DFT results

Formula, Functional, Remark, BDE(0 K) [eV]
splitting of a free ZrCl₃I molecule into neutral ZrCl₂I and Cl fragments, ωB97M-V//ωB97X-D3(BJ), not checked against measurements, 4.83
the gas-phase dissociation RhOF2 → RhOF + F, PBE0-D3(BJ)//ωB97X-D3(BJ), not checked against measurements, 3.31
gas-phase dissociation Hf(SiH3)(OMe)3 → Hf(SiH3)(OMe)2 + OCH3, PBE0-D3(BJ)//ωB97X-D3(BJ), not checked against measurements, 5.24
the gas-phase dissociation InCl2(OPh) → InCl(OPh) + Cl, B2GP-PLYP-D3(BJ)//ωB97X-D3(BJ), not checked against measurements, 3.59
splitting of a free MoHCl molecule into neutral MoH and Cl fragments, B2GP-PLYP-D3(BJ)//ωB97X-D3(BJ), not checked against measurements, 3.92
splitting of a free BCl₂ molecule into neutral BCl and Cl fragments, CCSD(T)//ωB97X-D3(BJ), not checked against measurements, 3.29
the gas-phase dissociation SiHCl2 → SiCl2 + H, B2GP-PLYP-D3(BJ)//ωB97X-D3(BJ), not checked against measurements, 1.99
the gas-phase dissociation GaO → Ga + O, CCSD(T)//ωB97X-D3(BJ), not checked against measurements, 4.14
gas-phase dissociation HfCl(NMe2)3 → Hf(NMe2)3 + Cl, PBE0-D3(BJ)//ωB97X-D3(BJ), not checked against measurements, 5.60
splitting of a free AsOCl₃ molecule into neutral AsCl₃ and O fragments, PBE0-D3(BJ)//ωB97X-D3(BJ), not checked against measurements, 2.88
the gas-phase dissociation MoO2(NEtMe) → MoO(NEtMe) + O, B2GP-PLYP-D3(BJ)//ωB97X-D3(BJ), not checked against measurements, 6.85
bond scission in a free FeBr(CO) molecule to form FeBr and CO, r2SCAN-D4//ωB97X-D3(BJ), not checked against measurements; a ground state's spin is unsure, 2.16